Within SOGGA11, orthorhombic CO2 (Cmce, orthorhombic) (at 2 GPa) is found to have a conduction-band effective mass of 1.67 m₀. L21 Ni2CuSn (+3% shear strain between [110] and [001]) was studied in HSE06, where its calculated VBM–CBM gap equals 0.00 eV.